First-principles data

BaSrZr2O6 (Pmn21)
functional: PBE
Ba–neighbour distance averaged over the 8 closest atoms: 2.872 Å